Relaxed structures from a DFT study of SiH4 adsorbed on Si-terminated C54-TiSi2(111) precovered with 1.7 C6H6 per nm²

They can include metastable forms and reference structures, such as a clean host or a free molecule. Learned potentials proposed many of the starting structures, and made any amorphous part.

A slab (C18H22Si65Ti32), relaxed in rev-vdW-DF2 with the first 40 atoms held:
137
Lattice="13.9682 0 0 -5.9337 13.0041 0 0 0 25" pbc="T T F"
Si 10.981 0.555 6
Si 1.509 2.181 6
Si 6.006 3.806 6
Si 10.502 5.432 6
Si 1.03 7.057 6
Si 5.526 8.683 6
Si -3.946 10.308 6
Si 0.551 11.934 6
Si 8.08 1.548 6.934
Si -1.392 3.174 6.934
Si 3.104 4.799 6.934
Si 7.601 6.425 6.934
Si -1.871 8.05 6.934
Si 2.625 9.676 6.934
Si 7.122 11.301 6.934
Si -2.35 12.927 6.934
Ti 13.449 0.798 7.256
Ti 3.977 2.423 7.256
Ti 8.473 4.049 7.256
Ti -0.999 5.674 7.256
Ti 3.498 7.3 7.256
Ti 7.994 8.925 7.256
Ti -1.478 10.551 7.256
Ti 3.019 12.176 7.256
Ti 6.051 0.165 8.19
Ti 10.548 1.791 8.19
Ti 1.076 3.416 8.19
Ti 5.572 5.042 8.19
Ti 10.068 6.667 8.19
Ti 0.597 8.293 8.19
Ti 5.093 9.918 8.19
Ti -4.379 11.544 8.19
Si 1.948 1.04 8.512
Si 6.445 2.666 8.512
Si 10.941 4.291 8.512
Si 1.469 5.917 8.512
Si 5.965 7.542 8.512
Si -3.506 9.168 8.512
Si 0.99 10.793 8.512
Si 5.486 12.419 8.512
Si 8.503 0.483 9.441
Si 7.55 10.21 9.449
Si 13.003 2.08 9.46
Si 3.526 3.708 9.452
Si 8.023 5.337 9.454
Si -1.447 6.955 9.459
Si 3.05 8.582 9.459
Si -1.932 11.831 9.453
Si 4.334 1.298 9.733
Si 8.839 2.932 9.735
Si -0.639 4.545 9.739
Si 3.864 6.171 9.742
Si 8.362 7.797 9.741
Si -1.129 9.421 9.729
Si 3.358 11.065 9.735
Si 7.876 12.672 9.73
Si 10.893 0.654 10.532
Si 1.449 2.291 10.541
Si 5.927 3.927 10.534
Si 10.431 5.543 10.537
Si 0.962 7.159 10.546
Si 5.503 8.785 10.52
Si -4.027 10.42 10.538
Si 0.501 12.065 10.519
Ti 6.806 1.543 11.134
Ti 11.307 3.147 11.149
Ti 1.843 4.78 11.14
Ti -3.137 8.032 11.137
Ti 1.335 9.658 11.115
Ti 5.876 11.28 11.133
Ti -3.611 12.906 11.136
Ti 6.341 6.403 11.151
Ti 13.391 0.931 11.889
Ti 3.898 2.564 11.899
Ti 8.381 4.195 11.89
Ti -1.085 5.805 11.906
Ti 3.418 7.431 11.901
Ti 7.917 9.072 11.895
Ti -1.569 10.677 11.9
Ti 2.946 12.3 11.982
Si 3.711 9.95 12.193
Si 4.709 0.225 12.272
Si 9.171 1.85 12.256
Si -0.273 3.471 12.254
Si 4.216 5.089 12.273
Si 8.709 6.729 12.291
Si -0.767 8.341 12.26
Si 8.241 11.601 12.287
Si 0.606 11.784 12.847
Si 11.102 0.534 12.875
Si 1.6 2.079 12.9
Si 6.1 3.717 12.895
Si 10.584 5.338 12.898
Si 1.123 6.969 12.905
Si 5.601 8.607 12.882
Si -3.853 10.214 12.901
H 3.425 11.169 13.382
Si 2.565 12.454 14.689
H 7.804 0.72 15.112
H 1.858 11.332 15.408
H 3.908 12.526 15.381
H 12.073 2.087 15.549
H 4.109 6.485 15.637
H -0.016 3.707 15.725
H 2.319 4.762 15.651
H 6.279 11.458 15.699
H -5.681 12.929 15.72
H 9.729 2.862 15.834
C 11.869 3.139 15.764
C 3.361 4.464 15.793
C 4.366 5.434 15.781
C 7.274 11.023 15.822
C 8.401 11.849 15.833
C 10.553 3.575 15.923
C -1.045 4.05 15.86
C 5.701 5.055 15.939
H 6.49 5.81 15.914
H 2.901 2.361 15.975
C 3.688 3.117 15.967
H 6.538 8.998 15.955
C 7.42 9.641 15.957
C -4.294 11.291 15.979
H -3.411 11.934 15.98
C 5.022 2.736 16.124
C 6.03 3.705 16.108
C -1.304 5.397 16.124
C 8.692 9.081 16.098
C -4.149 9.906 16.108
H 5.284 1.683 16.247
H 7.073 3.405 16.226
C 10.292 4.923 16.188
H -0.48 6.11 16.194
H 8.805 7.998 16.191
H -3.151 9.473 16.214
H 9.262 5.264 16.313
C -2.62 5.833 16.291
H -2.823 6.886 16.495

A slab (C18H22Si65Ti32), relaxed in rev-vdW-DF2 with the first 40 atoms held:
137
Lattice="13.9682 0 0 -5.9337 13.0041 0 0 0 25" pbc="T T F"
Si 10.981 0.555 6
Si 1.509 2.181 6
Si 6.006 3.806 6
Si 10.502 5.432 6
Si 1.03 7.057 6
Si 5.526 8.683 6
Si -3.946 10.308 6
Si 0.551 11.934 6
Si 8.08 1.548 6.934
Si -1.392 3.174 6.934
Si 3.104 4.799 6.934
Si 7.601 6.425 6.934
Si -1.871 8.05 6.934
Si 2.625 9.676 6.934
Si 7.122 11.301 6.934
Si -2.35 12.927 6.934
Ti 13.449 0.798 7.256
Ti 3.977 2.423 7.256
Ti 8.473 4.049 7.256
Ti -0.999 5.674 7.256
Ti 3.498 7.3 7.256
Ti 7.994 8.925 7.256
Ti -1.478 10.551 7.256
Ti 3.019 12.176 7.256
Ti 6.051 0.165 8.19
Ti 10.548 1.791 8.19
Ti 1.076 3.416 8.19
Ti 5.572 5.042 8.19
Ti 10.068 6.667 8.19
Ti 0.597 8.293 8.19
Ti 5.093 9.918 8.19
Ti -4.379 11.544 8.19
Si 1.948 1.04 8.512
Si 6.445 2.666 8.512
Si 10.941 4.291 8.512
Si 1.469 5.917 8.512
Si 5.965 7.542 8.512
Si -3.506 9.168 8.512
Si 0.99 10.793 8.512
Si 5.486 12.419 8.512
Si 8.503 0.483 9.441
Si 7.55 10.21 9.449
Si 13.003 2.081 9.46
Si 3.526 3.708 9.452
Si 8.023 5.337 9.453
Si -1.447 6.955 9.458
Si 3.05 8.582 9.459
Si -1.932 11.831 9.453
Si 4.334 1.298 9.733
Si 8.839 2.932 9.735
Si -0.639 4.546 9.739
Si 3.864 6.171 9.743
Si 8.362 7.798 9.742
Si -1.129 9.421 9.729
Si 3.358 11.065 9.735
Si 7.875 12.672 9.729
Si 10.892 0.654 10.532
Si 1.448 2.292 10.54
Si 5.926 3.927 10.533
Si 10.429 5.544 10.534
Si 0.962 7.159 10.545
Si 5.504 8.784 10.522
Si -4.026 10.42 10.539
Si 0.5 12.065 10.52
Ti 6.806 1.543 11.134
Ti 11.306 3.148 11.149
Ti 1.843 4.78 11.14
Ti -3.137 8.031 11.137
Ti 1.335 9.658 11.115
Ti 5.876 11.281 11.133
Ti -3.611 12.907 11.136
Ti 6.341 6.403 11.151
Ti 13.39 0.932 11.887
Ti 3.899 2.564 11.898
Ti 8.38 4.196 11.89
Ti -1.085 5.806 11.905
Ti 3.419 7.431 11.902
Ti 7.916 9.072 11.896
Ti -1.57 10.677 11.9
Ti 2.945 12.3 11.982
Si 3.712 9.951 12.194
Si 4.71 0.225 12.271
Si 9.169 1.851 12.258
Si -0.274 3.472 12.253
Si 4.215 5.089 12.274
Si 8.708 6.73 12.293
Si -0.767 8.341 12.26
Si 8.242 11.601 12.282
Si 0.606 11.781 12.848
Si 11.101 0.537 12.876
Si 1.6 2.082 12.896
Si 6.099 3.716 12.895
Si 10.584 5.34 12.895
Si 1.124 6.972 12.904
Si 5.603 8.607 12.887
Si -3.853 10.215 12.903
H 3.426 11.168 13.382
Si 2.559 12.455 14.689
H 7.793 0.717 15.111
H 1.858 11.329 15.408
H 3.902 12.534 15.38
H 0.128 0.075 15.608
H 12.101 2.185 15.577
H 6.239 11.501 15.648
H 0.027 3.79 15.728
H 2.326 4.806 15.652
H 4.186 6.453 15.659
H 9.764 2.99 15.834
C 11.907 3.243 15.769
C -0.999 4.146 15.85
C 3.354 4.464 15.793
C 4.399 5.39 15.793
C 7.255 11.127 15.793
C 8.335 12.013 15.77
C 10.595 3.695 15.913
C 5.717 4.954 15.95
H 6.537 5.676 15.936
C -4.332 11.534 15.942
H -3.485 12.223 15.912
H 2.806 2.379 15.955
C 3.625 3.103 15.954
H 6.631 9.071 16.012
C 7.476 9.762 15.991
C 4.942 2.664 16.108
C 5.989 3.59 16.104
C 10.346 5.052 16.144
C -1.246 5.501 16.081
H -0.415 6.208 16.138
C -4.111 10.166 16.136
H 5.158 1.599 16.221
H 7.019 3.245 16.221
C -2.558 5.954 16.231
C 8.776 9.281 16.161
H 9.318 5.407 16.255
H 8.947 8.212 16.307
H -3.093 9.794 16.266
H -2.751 7.015 16.405

A slab (C18H22Si65Ti32), relaxed in rev-vdW-DF2 with the first 40 atoms held:
137
Lattice="13.9682 0 0 -5.9337 13.0041 0 0 0 25" pbc="T T F"
Si 10.981 0.555 6
Si 1.509 2.181 6
Si 6.006 3.806 6
Si 10.502 5.432 6
Si 1.03 7.057 6
Si 5.526 8.683 6
Si -3.946 10.308 6
Si 0.551 11.934 6
Si 8.08 1.548 6.934
Si -1.392 3.174 6.934
Si 3.104 4.799 6.934
Si 7.601 6.425 6.934
Si -1.871 8.05 6.934
Si 2.625 9.676 6.934
Si 7.122 11.301 6.934
Si -2.35 12.927 6.934
Ti 13.449 0.798 7.256
Ti 3.977 2.423 7.256
Ti 8.473 4.049 7.256
Ti -0.999 5.674 7.256
Ti 3.498 7.3 7.256
Ti 7.994 8.925 7.256
Ti -1.478 10.551 7.256
Ti 3.019 12.176 7.256
Ti 6.051 0.165 8.19
Ti 10.548 1.791 8.19
Ti 1.076 3.416 8.19
Ti 5.572 5.042 8.19
Ti 10.068 6.667 8.19
Ti 0.597 8.293 8.19
Ti 5.093 9.918 8.19
Ti -4.379 11.544 8.19
Si 1.948 1.04 8.512
Si 6.445 2.666 8.512
Si 10.941 4.291 8.512
Si 1.469 5.917 8.512
Si 5.965 7.542 8.512
Si -3.506 9.168 8.512
Si 0.99 10.793 8.512
Si 5.486 12.419 8.512
Si 13.005 2.082 9.449
Si 8.024 5.36 9.44
Si 8.505 0.454 9.459
Si 3.524 3.703 9.453
Si -1.443 6.957 9.46
Si 3.047 8.584 9.452
Si 7.545 10.213 9.454
Si -1.926 11.831 9.458
Si 4.326 1.293 9.729
Si 8.813 2.938 9.733
Si -0.637 4.544 9.731
Si 3.855 6.174 9.734
Si 8.361 7.808 9.735
Si -1.118 9.421 9.739
Si 3.385 11.048 9.743
Si 7.883 12.674 9.742
Si 10.96 0.657 10.52
Si 1.428 2.293 10.537
Si 5.955 3.937 10.52
Si 10.415 5.531 10.531
Si 0.971 7.168 10.543
Si 5.448 8.804 10.532
Si -4.015 10.42 10.539
Si 0.483 12.036 10.546
Ti 6.79 1.53 11.115
Ti 11.332 3.152 11.134
Ti 1.844 4.778 11.136
Ti 6.328 6.42 11.136
Ti -3.139 8.023 11.149
Ti 1.365 9.656 11.14
Ti -3.615 12.909 11.137
Ti 5.864 11.279 11.152
Ti 13.372 0.943 11.896
Ti 3.887 2.55 11.9
Ti -1.056 5.807 11.889
Ti 3.42 7.44 11.899
Ti 7.903 9.072 11.89
Ti -1.563 10.681 11.905
Ti 2.939 12.306 11.902
Ti 8.402 4.17 11.982
Si 9.168 1.821 12.188
Si 4.688 0.213 12.261
Si -0.271 3.473 12.288
Si 4.229 5.102 12.272
Si 8.693 6.727 12.256
Si -0.751 8.347 12.253
Si 3.738 9.966 12.274
Si 8.233 11.604 12.29
Si 6.062 3.661 12.849
Si 11.056 0.476 12.883
Si 1.604 2.087 12.901
Si 10.623 5.408 12.874
Si 1.122 6.953 12.902
Si 5.623 8.593 12.891
Si -3.86 10.211 12.901
Si 0.644 11.844 12.905
H 8.88 3.046 13.384
Si 8.055 4.312 14.691
H 7.387 5.595 15.114
H 7.329 3.203 15.411
H 9.402 4.361 15.379
H -2.309 6.881 15.546
H 11.642 2.939 15.69
H -0.544 4.676 15.73
H -0.351 8.404 15.718
H 1.919 9.474 15.688
H 3.605 11.299 15.671
C 12.688 2.646 15.813
C -0.28 3.621 15.835
H 9.358 7.771 15.84
C -2.46 7.942 15.762
C 2.978 9.236 15.815
C 3.925 10.263 15.802
H 12.243 0.536 15.926
C 13.026 1.297 15.938
C -3.752 8.442 15.926
C -1.361 8.799 15.854
C 5.282 9.961 15.94
H 6.026 10.76 15.912
C 1.057 3.246 15.979
H 1.842 4.006 15.985
H 2.643 7.108 15.975
C 3.385 7.909 15.97
C 0.395 0.919 16.079
C 1.396 1.894 16.098
C 4.741 7.605 16.108
C 5.69 8.631 16.09
C -1.552 10.157 16.117
H 2.443 1.603 16.205
H 5.065 6.568 16.215
H 6.751 8.392 16.191
C -3.944 9.802 16.191
H -0.693 10.828 16.185
H -5.275 12.867 16.165
H 9.012 10.193 16.323
C -2.844 10.658 16.289
H -2.992 11.721 16.492

A slab (C18H22Si65Ti32), relaxed in rev-vdW-DF2 with the first 40 atoms held:
137
Lattice="13.9682 0 0 -5.9337 13.0041 0 0 0 25" pbc="T T F"
Si 10.981 0.555 6
Si 1.509 2.181 6
Si 6.006 3.806 6
Si 10.502 5.432 6
Si 1.03 7.057 6
Si 5.526 8.683 6
Si -3.946 10.308 6
Si 0.551 11.934 6
Si 8.08 1.548 6.934
Si -1.392 3.174 6.934
Si 3.104 4.799 6.934
Si 7.601 6.425 6.934
Si -1.871 8.05 6.934
Si 2.625 9.676 6.934
Si 7.122 11.301 6.934
Si -2.35 12.927 6.934
Ti 13.449 0.798 7.256
Ti 3.977 2.423 7.256
Ti 8.473 4.049 7.256
Ti -0.999 5.674 7.256
Ti 3.498 7.3 7.256
Ti 7.994 8.925 7.256
Ti -1.478 10.551 7.256
Ti 3.019 12.176 7.256
Ti 6.051 0.165 8.19
Ti 10.548 1.791 8.19
Ti 1.076 3.416 8.19
Ti 5.572 5.042 8.19
Ti 10.068 6.667 8.19
Ti 0.597 8.293 8.19
Ti 5.093 9.918 8.19
Ti -4.379 11.544 8.19
Si 1.948 1.04 8.512
Si 6.445 2.666 8.512
Si 10.941 4.291 8.512
Si 1.469 5.917 8.512
Si 5.965 7.542 8.512
Si -3.506 9.168 8.512
Si 0.99 10.793 8.512
Si 5.486 12.419 8.512
Si 3.055 8.583 9.45
Si -1.927 11.863 9.44
Si 8.506 0.454 9.46
Si 12.999 2.083 9.454
Si 3.524 3.712 9.455
Si 8.027 5.325 9.456
Si -1.446 6.96 9.457
Si 7.539 10.203 9.453
Si 4.343 1.309 9.741
Si 8.834 2.915 9.739
Si -0.635 4.55 9.737
Si 3.868 6.17 9.743
Si 8.342 7.794 9.73
Si -1.138 9.44 9.736
Si 3.377 11.047 9.726
Si 7.872 12.675 9.731
Si 10.916 0.67 10.547
Si 1.44 2.301 10.543
Si 5.928 3.913 10.528
Si 10.431 5.54 10.53
Si 1.007 7.16 10.527
Si -3.998 10.436 10.518
Si 0.462 12.034 10.528
Si 5.452 8.791 10.553
Ti 11.31 3.159 11.137
Ti 6.336 6.398 11.13
Ti -3.16 8.031 11.116
Ti 1.38 9.657 11.136
Ti 5.861 11.284 11.134
Ti -3.625 12.916 11.132
Ti 6.813 1.52 11.157
Ti 1.847 4.781 11.155
Ti 13.363 0.929 11.894
Ti 3.887 2.573 11.907
Ti 8.393 4.178 11.891
Ti -1.075 5.804 11.906
Ti 3.421 7.444 11.891
Ti 7.899 9.047 11.905
Ti 2.963 12.312 11.889
Ti -1.554 10.669 11.984
Si -0.276 3.456 12.233
Si -0.781 8.32 12.194
Si 4.67 0.221 12.254
Si 9.201 1.846 12.281
Si 4.215 5.107 12.307
Si 8.705 6.71 12.263
Si 3.755 9.973 12.255
Si 8.248 11.599 12.273
Si -3.892 10.146 12.844
Si 11.075 0.449 12.917
Si 1.591 2.061 12.9
Si 6.101 3.733 12.886
Si 10.591 5.338 12.888
Si 1.117 6.991 12.896
Si 5.619 8.559 12.917
Si 0.669 11.918 12.87
H -1.07 9.544 13.386
Si -1.958 10.783 14.692
H -2.689 12.026 15.129
H 12.593 2.573 15.416
H -2.644 9.633 15.388
H -0.625 10.874 15.398
H 0.354 4.356 15.55
H 4.388 9.649 15.603
C 12.302 3.599 15.658
C -0.696 4.601 15.727
H 4.393 1.083 15.821
H 6.744 1.907 15.827
H 10.196 3.136 15.785
H 1.966 10.185 15.811
C 4.073 10.665 15.848
C 4.599 2.153 15.885
C 5.916 2.615 15.897
H 2.512 2.702 15.944
C 3.541 3.065 15.947
C 10.958 3.915 15.864
H 6.092 11.431 15.929
C 6.175 3.989 15.971
H 7.206 4.349 15.98
C 3.799 4.437 16.014
C 5.116 4.9 16.03
C -1.068 5.918 16.009
C 2.715 10.965 15.97
C 5.031 11.664 16.035
H 2.972 5.149 16.051
C 10.587 5.234 16.147
H 5.321 5.971 16.077
H -0.309 6.702 16.058
C -2.41 6.235 16.222
H 9.535 5.484 16.306
C 2.313 12.262 16.294
H -2.701 7.266 16.433
H 1.249 12.489 16.399
C 4.628 12.962 16.361
C 9.203 0.254 16.497
H 11.309 0.736 16.529
H 8.891 1.265 16.772

A slab (C18H22Si65Ti32), relaxed in rev-vdW-DF2 with the first 40 atoms held:
137
Lattice="13.9682 0 0 -5.9337 13.0041 0 0 0 25" pbc="T T F"
Si 10.981 0.555 6
Si 1.509 2.181 6
Si 6.006 3.806 6
Si 10.502 5.432 6
Si 1.03 7.057 6
Si 5.526 8.683 6
Si -3.946 10.308 6
Si 0.551 11.934 6
Si 8.08 1.548 6.934
Si -1.392 3.174 6.934
Si 3.104 4.799 6.934
Si 7.601 6.425 6.934
Si -1.871 8.05 6.934
Si 2.625 9.676 6.934
Si 7.122 11.301 6.934
Si -2.35 12.927 6.934
Ti 13.449 0.798 7.256
Ti 3.977 2.423 7.256
Ti 8.473 4.049 7.256
Ti -0.999 5.674 7.256
Ti 3.498 7.3 7.256
Ti 7.994 8.925 7.256
Ti -1.478 10.551 7.256
Ti 3.019 12.176 7.256
Ti 6.051 0.165 8.19
Ti 10.548 1.791 8.19
Ti 1.076 3.416 8.19
Ti 5.572 5.042 8.19
Ti 10.068 6.667 8.19
Ti 0.597 8.293 8.19
Ti 5.093 9.918 8.19
Ti -4.379 11.544 8.19
Si 1.948 1.04 8.512
Si 6.445 2.666 8.512
Si 10.941 4.291 8.512
Si 1.469 5.917 8.512
Si 5.965 7.542 8.512
Si -3.506 9.168 8.512
Si 0.99 10.793 8.512
Si 5.486 12.419 8.512
Si 8.508 0.453 9.455
Si 13.003 2.079 9.456
Si 3.531 3.707 9.455
Si 8.026 5.329 9.458
Si -1.445 6.956 9.456
Si 3.051 8.584 9.456
Si 7.549 10.206 9.457
Si -1.923 11.834 9.457
Si 4.336 1.295 9.734
Si 8.833 2.919 9.739
Si -0.64 4.543 9.736
Si 3.857 6.172 9.737
Si 8.354 7.795 9.737
Si -1.118 9.423 9.741
Si 3.381 11.047 9.739
Si 7.875 12.672 9.74
Si 10.913 0.663 10.539
Si 1.442 2.293 10.539
Si 5.94 3.917 10.549
Si 10.434 5.539 10.543
Si 0.962 7.171 10.527
Si 5.455 8.797 10.528
Si -4.007 10.421 10.546
Si 0.487 12.043 10.54
Ti 6.818 1.527 11.132
Ti 11.312 3.15 11.133
Ti 1.841 4.781 11.137
Ti 6.338 6.409 11.139
Ti -3.135 8.028 11.135
Ti 1.363 9.654 11.142
Ti 5.86 11.279 11.14
Ti -3.611 12.911 11.137
Ti 13.365 0.937 11.905
Ti 3.897 2.565 11.895
Ti 8.39 4.188 11.903
Ti -1.086 5.812 11.894
Ti 3.42 7.441 11.905
Ti 7.914 9.065 11.899
Ti -1.557 10.693 11.907
Ti 2.938 12.317 11.897
Si 4.703 0.222 12.26
Si 9.186 1.85 12.279
Si -0.285 3.476 12.267
Si 4.217 5.098 12.261
Si 8.71 6.726 12.274
Si -0.767 8.352 12.269
Si 3.737 9.977 12.278
Si 8.234 11.602 12.271
Si 11.066 0.464 12.903
Si 1.599 2.09 12.894
Si 6.098 3.708 12.912
Si 10.591 5.337 12.903
Si 1.108 6.954 12.872
Si 5.618 8.596 12.887
Si -3.857 10.202 12.905
Si 0.646 11.846 12.904
H 4.134 1.802 15.345
H -3.232 12.773 15.446
H -1.081 8.295 15.548
C 4.566 0.845 15.646
H -0.334 3.443 15.65
H 11.17 3.768 15.584
H 1.676 8.813 15.577
C 2.747 8.659 15.733
H 3.209 10.769 15.662
C -2.174 12.709 15.712
C 11.585 2.785 15.822
H 2.584 6.505 15.81
C 3.608 9.759 15.781
H 6.559 1.645 15.881
C -1 2.601 15.855
C 3.258 7.364 15.854
C 4.981 9.561 15.949
C 5.926 0.757 15.951
H 9.648 1.853 16.042
H -0.176 6.084 16.011
H -2.587 6.439 16.015
C 4.629 7.165 16.025
H 5.659 10.416 15.96
C -0.469 1.343 16.146
C 10.731 1.71 16.077
H 5.03 6.153 16.109
C 5.492 8.264 16.07
H -2.251 10.593 16.133
C -1.623 11.484 16.091
H 0.614 1.2 16.175
H 6.566 8.111 16.194
Si -1.266 7.047 16.346
C 0.543 12.535 16.331
C 12.647 0.268 16.407
C 11.263 0.451 16.373
C -0.265 11.397 16.405
H 7.132 12.291 16.641
H 1.606 12.468 16.575
H 4.66 12.618 16.584
H 0.165 10.44 16.708
H -1.209 7.374 17.8
